{"compound": "FeCoNi6B4", "space_group": "Amm2", "system": "at 12 GPa", "method": "SCAN", "mean density of states in a window of roughly ±0.4 eV centred on E_F [states/eV per atom]": 0.610, "spin polarisation in the vicinity of the Fermi level [%]": -27.30, "largest local spin magnetic moment μ_spin [μ_B]": 2.589}
{"compound": "Nb2GaSn3", "space_group": "Fdd2", "method": "HSE06", "mean density of states in a window of roughly ±0.4 eV centred on E_F [states/eV per atom]": 0.382}
{"compound": "tetragonal EuNi4Sb2", "space_group": "#140", "method": "HSE06", "mean density of states in a window of roughly ±0.4 eV centred on E_F [states/eV per atom]": 0.448, "spin polarisation in the vicinity of the Fermi level [%]": 5.37, "largest local spin magnetic moment μ_spin [μ_B]": 6.933}
{"compound": "NiTi", "space_group": "P-3", "system": "+1% uniaxial strain along [0001]", "method": "PBEsol", "mean density of states in a window of roughly ±0.4 eV centred on E_F [states/eV per atom]": 1.175, "energy relative to the unstrained structure [meV atom⁻¹]": 0.400, "uniaxial stress (+ tensile, − compressive) [GPa]": 0.964}
{"compound": "orthorhombic Ti2W3O12", "space_group": "#60", "method": "PBEsol", "mean density of states in a window of roughly ±0.4 eV centred on E_F [states/eV per atom]": 0.384, "spin polarisation in the vicinity of the Fermi level [%]": 43.82, "Voigt–Reuss–Hill shear modulus [GPa]": 30.39, "Hill-averaged Young's modulus [GPa]": 78.76, "largest local spin magnetic moment μ_spin [μ_B]": 0.488, "Poisson's ratio (Voigt–Reuss–Hill average)": 0.296}
{"compound": "L12 ScPd3", "space_group": "#221", "method": "LDA", "mean density of states in a window of roughly ±0.4 eV centred on E_F [states/eV per atom]": 0.699}
{"compound": "Zr2Ti5C3N4", "space_group": "R3m", "system": "-1.2% biaxial strain in the (0001) plane", "method": "r2SCAN", "mean density of states in a window of roughly ±0.4 eV centred on E_F [states/eV per atom]": 0.300, "energy relative to the unstrained structure [meV atom⁻¹]": 5.538, "mean in-plane stress (negative in compression) [GPa]": -6.758}
{"compound": "cubic AuSbAs", "space_group": "#198", "system": "lattice parameters set to AuBiAs values", "method": "PBEsol", "mean density of states in a window of roughly ±0.4 eV centred on E_F [states/eV per atom]": 0.418, "Voigt–Reuss–Hill shear modulus [GPa]": 25.88, "Hill-averaged Young's modulus [GPa]": 69.33, "elastic stiffness constant C11 [GPa]": 117.8, "elastic stiffness constant C12 [GPa]": 49.29, "elastic stiffness constant C44 [GPa]": 21.42}
{"compound": "HfTiC", "space_group": "R3m", "method": "WC", "mean density of states in a window of roughly ±0.4 eV centred on E_F [states/eV per atom]": 0.469}
{"compound": "triclinic Au8In2Bi", "space_group": "#2", "system": "(100)-plane biaxial strain: -1.6%", "method": "PBEsol", "mean density of states in a window of roughly ±0.4 eV centred on E_F [states/eV per atom]": 0.317, "energy relative to the unstrained structure [meV atom⁻¹]": 3.059, "mean in-plane stress (negative in compression) [GPa]": -1.457}
{"compound": "Mn6Fe3Co2Ni", "space_group": "Cm", "system": "+1.5% biaxial strain in the (001) plane", "method": "HSEsol", "mean density of states in a window of roughly ±0.4 eV centred on E_F [states/eV per atom]": 0.831}
{"compound": "hexagonal CrFeB4", "space_group": "#191", "method": "r2SCAN+SOC", "mean density of states in a window of roughly ±0.4 eV centred on E_F [states/eV per atom]": 0.408, "largest local spin magnetic moment μ_spin [μ_B]": 2.132, "highest atom-resolved orbital moment m_L in absolute value [μ_B]": 0.039}
{"compound": "YRu3AlSn", "space_group": "P63/mmc", "system": "+2.4% biaxial strain in the (0001) plane", "method": "HSE06", "mean density of states in a window of roughly ±0.4 eV centred on E_F [states/eV per atom]": 0.629}
{"compound": "orthorhombic ordered ScTi3As0.5P1.5", "space_group": "#38", "method": "PBEsol", "mean density of states in a window of roughly ±0.4 eV centred on E_F [states/eV per atom]": 0.757}
{"compound": "orthorhombic AgAlSe2 (silver aluminum selenide)", "space_group": "#38", "method": "LDA", "mean density of states in a window of roughly ±0.4 eV centred on E_F [states/eV per atom]": 0.171}
{"compound": "trigonal AuAg5Sn6", "space_group": "#164", "system": "lattice parameters set to AuCu5Sn6 values", "method": "TPSS", "mean density of states in a window of roughly ±0.4 eV centred on E_F [states/eV per atom]": 0.301}